{"formula": "Ba3CaZn2N4", "sg": "Amm2", "xc": "MACE-MPA-0 (machine-learned potential)", "remark": "doubtful: the cell and its end members may not have kept one structure", "enthalpy of mixing ΔH_mix from the I4/mmm end members Ca2ZnN2 and Ba2ZnN2 [meV/atom]": 65.66}